[PBEsol] amorphous SiO2 surface with 4.1 OH groups per nm², band of the O-H stretch of OH bonded to Si (one mode per cell) at the reacting site after the step O-H* + O-SiMe2(NMe2)* → (O)2SiMe2* + HNMe2 (earlier: SiMe2(NMe2)2 binds at O-H and loses NMe2 as HNMe2), A_cell = 1.5 nm² (remark: not checked against measurements; one small patch, and a learned potential made the glass; the product may have lower forms): infrared intensity per cell for polarization perpendicular to the surface = 52 km/mol